Calculated properties

Calculations on a neutral Nb-site vacancy in orthorhombic Nb2B3 (space group Cmcm) (Wyckoff position 4c at (0, 0.07, 0.25), Nb-rich limit) with r²SCAN yield a formation energy before geometry optimization of 2.78 eV and a ΔM_tot of 0.0 μ_B.

With r²SCAN, we obtain for a neutral N vacancy in FeN (space group F-43m) (N-rich) a formation energy before geometry optimization of 1.96 eV.